reaction Ru(CH2CHCH2)2(cod)* → Ru(CH2CHCH2)(CH2CHCH)(cod)* + H* on Ru(0001) precovered with 7.5 NH per nm², 1.59 nm² cell, cod: 1,5-cyclooctadiene by harmonic transition-state theory on RPBE//rev-vdW-DF2 (remark: the layer has a lower arrangement that the search missed; any barrier to entering the layer is left out; may be too fast, as any rise to the separated fragments isn't counted) -> log10 of the reactive sticking probability at 300 °C, assuming no blocking by the layer -17.8
β-Si3N4, Mg(Si)-Al(Si) complex, charge 0, spin 1/2, about C1 symmetry, nucleus: Si with 4 N at 1.72 to 1.74 Å, 1.73 Å from the atom with the most spin, mean of 2 alike by r2SCAN on HSE06 geometries (remark: the isotropic part lacks core polarization) -> Si-29 contact hyperfine constant 21.6 MHz, ²⁹Si anisotropic hyperfine parameter b (with A∥ = a + 2b) 0.22 MHz
Ge-H cleavage reaction between the OH⁻ anion and SiGe in aqueous media (cluster model: Ge(GeH3)(SiH3)2-H), 1 M etchant, +3 explicit H2O, direct reaction, no adduct formed by ωB97M-V/C-PCM//B3LYP-D4 (remark: this method missed its lab check; ωB97M-V's barriers for Ge and SiGe are far above those from measured etch rates) -> Gibbs energy of activation at 25 °C taken as the largest increase from the reactants or any preceding minimum 142.1 kJ/mol, lg(k/s⁻¹) per bond from Eyring theory at 25 °C and c(etchant) = 1 mol/L -12.1
amorphous 4:1:1 indium-gallium-zinc oxide, 9 non-hydroxyl O atoms (those within 4 Å of the defect) at interstitial H (charge +1; as a hydroxyl; nearest metals Zn at 2.3 Å, Ga at 2.5 Å, In at 2.6 Å, In at 3.4 Å and In at 3.4 Å) by r2SCAN (remark: not checked against measurements; a learned potential made the glass; includes a lasting rearrangement of the glass; without the cell's charged background, about 0.2 eV higher per unit of positive charge) -> average initial-state O 1s core-level binding energy shift relative to the same atoms in the defect-free structure -0.12 eV
hydroxylated monoclinic HfO2(-111), with 2.3 terminal OH and 2.3 bridging OH per nm², B atom (bonded to 3 H, and to O of the surface) of intact adsorbed BH3, coverage 0.76 per nm² by PBEsol ΔSCF on r2SCAN+rVV10 geometries (remark: not checked against measurements) -> B 1s binding energy shift relative to B bonded to 3 H in gas-phase BH3 -3.42 eV
wurtzite AlN, Y(Al)-Ti(Al) complex, lowest-energy configuration for each charge state by DD-r2SCAN (remark: not checked against measurements) -> lowest of the three principal elastic dipole components, charge +1, Fermi level pinned to the VBM (positive = lattice dilation) 20.1 eV, second-largest principal value of the elastic dipole tensor Pij at q = +1 with the Fermi level at the valence band edge (positive sign for expansion) 20.3 eV, largest principal value of the elastic dipole tensor in charge state +1 with the Fermi level at the VBM (positive for lattice expansion) 21.7 eV
Si vacancy with added H near the interface of SiO2 on the polar faces of 4H-SiC, 0.7 Å deep in 4H-SiC, interface 1, Si-face (0001) 4H-SiC/SiO2 by r2SCAN (remark: one site in one model; a metastable level in HSE06; the passivant doesn't stay bonded at the defect; the defect moves or rebonds away from this site; includes a wider rearrangement of the stack; its depth differs with its charge; a broken-symmetry spin state; the same calculation in HSE06 missed its lab check) -> thermodynamic charge-state transition energy (+2/+1) measured from the valence band top of 4H-SiC 0.54 eV
h-BN, B(N) center, approximately trigonal (C_3v) centre, charge q = -1, spin state S = 1/2, lattice constants from experiment by r2SCAN on HSE06 geometries -> total net spin on boron atoms 0.82 electrons, total net spin on nitrogen atoms 0.18 electrons
the reaction NH3* → NH2* + H* on Ir(111) precovered with 1.9 (Cp) per nm², 1.61 nm² cell by optB88-vdW//rev-vdW-DF2 (remark: the same calculation in rev-vdW-DF2 missed its lab check on clean surfaces' barriers; the layer has a lower arrangement that the search missed; the clean surface's cell may differ in width) -> ΔEa,app (covered − clean), with gas-phase reference states 0.16 eV
ZrO2 in the tetragonal P42/nmc structure with Se substituted on 1.56% of the anion sites, supercell of Zr32O63Se, σij = 0 for all components by HSE06 on r2SCAN+rVV10 geometries (remark: the same calculation in r2SCAN+rVV10 missed its lab check) -> energy relative to the polar orthorhombic Pca2_1 phase 35.5 meV per formula unit
amorphous 1:3:2 indium-gallium-zinc oxide, O atom (bonded to 1 In and 2 Zn; 3.95 Å from the defect) at an O vacancy (charge 0; the missing O was bonded to 2 In, 1 Ga and 1 Zn; nearest metals In at 1.8 Å, Zn at 1.9 Å, In at 2.3 Å, Zn at 3.2 Å and Ga at 3.2 Å) by r2SCAN (remark: such values missed their lab check; a learned potential made the glass; includes a lasting rearrangement of the glass) -> nuclear quadrupole coupling constant C_Q of ¹⁷O 5.65 MHz, EFG asymmetry parameter η 0.53
adsorbate-free Si(001)-(2x1), band of the wag of H bonded to Ge and Si (mixed with the torsion of GeH2 bonded to Ge; one mode per cell) at the reacting site after the step Ge2H6(g) → Ge2H5* + H* (at neighbouring atoms of two dimers in one row (bare Si and bare Ge)), lateral cell size 2.4 nm² by rev-vdW-DF2 (remark: the product may have lower forms) -> ν̃_harm 736 cm-1
amorphous In-Ga-O with In:Ga = 2:1, In atom (bonded to 5 O; 2.90 Å from the defect) at interstitial H (charge +1; as a hydroxyl; nearest metals In at 2.5 Å, In at 2.7 Å, Ga at 2.7 Å, In at 2.7 Å and In at 2.9 Å) by HSE06 on r2SCAN geometries (remark: such values missed their lab check, which had only other elements; a learned potential made the glass) -> quadrupole coupling constant C_Q of ¹¹⁵In -287 MHz
Y2Si2O7 (amorphous), one N2 molecule by r2SCAN on r2SCAN+rVV10 geometries (remark: not checked against measurements; a learned potential made the glass) -> dissolution energy at the most favourable site (referenced to the free gas, negative for binding, 5-cell median) 0.61 eV
Hf-O cleavage TS with OH⁻ in water, Hf(OH)F2-OHf(OH)3 cluster model of HfO2, 3 further explicit waters, etchant at 1 mol/L, hydrolysis; at this point: Hf-O breaks by ωB97M-V/SMD//B3LYP-D4 -> Wiberg bond order (WBO) of the hafnium–oxygen bond to the leaving group 0.05, net atomic charge of the hafnium centre from intrinsic atomic orbitals 1.85 e, net atomic charge of the leaving O from IAO population analysis -0.90 e
amorphous 10:1:1 indium-gallium-zinc oxide, O atom (neighbours In at 2.11 Å (which has 4 O), In at 2.16 Å (5 O), In at 2.30 Å (5 O), In at 2.42 Å (6 O)), defect-free quenched configuration #6 by LAK ΔSCF on r2SCAN geometries (remark: not checked against measurements; a learned potential made the glass) -> O 1s BE shift vs. mean O BE of the defect-free film 0.43 eV